Formula & Symmetry & Case & Method & Theoretical energy gap [eV] \\
\hline
Mg-Pd-Sn compound Mg$_{2}$Pd$_{3}$Sn & P-3m1, trigonal & (11-20) surface, 11.3 Å slab & HSE03 & 0.00 \\